First-principles data

1. tetragonal CrRu₂Zn (space group P4/mmm, #123): DFT (r2SCAN) density of electronic states g(E) within roughly 0.2 eV on either side of the Fermi level 0.791 states/eV per atom, average Fermi velocity 3.239 10⁵ m/s